{"formula": "ordered Rb0.8K0.2H", "sg": "No. 166", "xc": "BLYP", "atomic volume [Å3/atom]": 28}
{"formula": "Y3AuNiCuAl3", "sg": "No. 174", "xc": "HSE06", "remark": "doubtful: it includes the strain energy of another functional's geometry", "formation enthalpy [eV atom⁻¹]": -0.7}